First-principles data

When NiSi2 (space group Fm-3m) is calculated with RPBE on rescaled r2SCAN geometries, the formation energy is -0.31 eV per atom. When it is measured, the formation enthalpy is -20.7 kcal/mol, or -0.299 eV/atom (CaF2 type).